DFT results

Li8Mn3Si4O15 [Cm] by HSE06 → formation energy from the elements -2.47 eV per atom